Computed values

r²SCAN gives an O atom (bonded to 2 In, 1 Ga and 1 Zn; 3.31 Å from the defect) at an O vacancy (charge +2; the missing O was bonded to 1 In, 1 Ga and 2 Zn; nearest metals Ga at 2.4 Å, In at 2.5 Å, Zn at 2.5 Å, Zn at 2.8 Å and Ga at 3.2 Å) in amorphous InGaZnO4 of low density (5.53 g/cm³) (remark: such values missed their lab check; a learned potential made the glass) a C_Q(¹⁷O) of 2.87 MHz and a quadrupole asymmetry parameter η of 0.76.
r²SCAN predicts that an O atom (bonded to 1 Ga and 3 Zn; 3.57 Å from the defect) at an O vacancy holding one H (charge +1; as H on metal; the missing O was bonded to 1 In and 2 Zn; nearest metals Zn at 1.9 Å, In at 2.1 Å, Zn at 2.4 Å, Zn at 3.0 Å and Zn at 3.0 Å) in amorphous InGaZnO_x (In/Ga/Zn molar ratio 1/3/6) (remark: such values missed their lab check; a learned potential made the glass) has a C_Q(¹⁷O) of -2.10 MHz and a quadrupole asymmetry parameter η of 0.61.
HSE06 on r2SCAN geometries predicts that an O atom (bonded to 2 In and 1 Zn; 3.77 Å from the defect) at an O vacancy (charge +2; the missing O was bonded to 1 In, 1 Ga and 2 Zn; nearest metals Zn at 2.0 Å, Zn at 2.3 Å, In at 2.6 Å, Ga at 2.6 Å and In at 3.3 Å) in amorphous InGaZnO_x (In/Ga/Zn molar ratio 3/1/2) (remark: such values missed their lab check; a learned potential made the glass) has a C_Q(¹⁷O) of 5.93 MHz.
LAK on r2SCAN geometries gives an O atom (bonded to 3 In; 3.77 Å from the defect) at interstitial H (charge -1; as H on metal; nearest metals In at 1.9 Å, In at 2.1 Å, In at 2.9 Å, In at 3.0 Å and Zn at 3.4 Å) in amorphous InGaZnO_x (In/Ga/Zn molar ratio 4/1/1) (remark: such values missed their lab check; a learned potential made the glass; usually not the lowest form at this charge) a C_Q(¹⁷O) of 3.34 MHz.
LAK on r2SCAN geometries gives an O atom (bonded to 1 In, 1 Ga and 1 Zn; 3.14 Å from the defect) at interstitial H (charge -1; as a hydroxyl; nearest metals Zn at 2.3 Å, In at 2.5 Å, In at 2.8 Å, Zn at 2.8 Å and Ga at 3.1 Å) in amorphous InGaZnO_x (In/Ga/Zn molar ratio 1/1/2) (remark: such values missed their lab check; a learned potential made the glass; it may ionize in a larger cell; metals trap two of the electrons, and in HSE06 such forms are almost never as stable as charge +1; includes a lasting rearrangement of the glass) a C_Q(¹⁷O) of 4.70 MHz.
HSE06 on r2SCAN geometries gives an O atom (bonded to 1 In, 1 Ga and 1 Zn at 1.82 to 2.14 Å) in amorphous InGaZnO_x (In/Ga/Zn molar ratio 2/1/1) (defect-free, quenched sample 5) (remark: such values missed their lab check; a learned potential made the glass) a C_Q(¹⁷O) of 4.61 MHz.
r²SCAN predicts that an O atom (bonded to 1 Ga and 2 Zn; 3.76 Å from the defect) at interstitial H (charge -1; as H on metal; nearest metals Zn at 1.6 Å, Zn at 1.7 Å, Zn at 3.2 Å, Zn at 3.2 Å and Zn at 3.2 Å) in amorphous Ga-Zn-O with Ga:Zn = 1:5 (remark: such values missed their lab check; a learned potential made the glass; usually not the lowest form at this charge) has a C_Q(¹⁷O) of 4.66 MHz and a quadrupole asymmetry parameter η of 0.55.
HSE06 on r2SCAN geometries gives an O atom (neighbours Ga at 1.81 Å (which has 4 O), Ga at 1.92 Å (4 O), Ga at 1.94 Å (5 O); H at 2.26 Å; 2.26 Å from the defect) at an O vacancy holding one H (charge -1; as H on metal; the missing O was bonded to 3 Ga; nearest metals Ga at 1.3 Å, Ga at 1.8 Å, Ga at 2.5 Å, Ga at 3.0 Å and Ga at 3.1 Å) in non-crystalline Ga<sub>2</sub>O<sub>3</sub> (remark: such values missed their lab check; a learned potential made the glass; metals trap two of the electrons, and in HSE06 such forms are almost never as stable as charge +1; the sign means little, as η is near 1) a C_Q(¹⁷O) of -5.14 MHz and a quadrupole asymmetry parameter η of 1.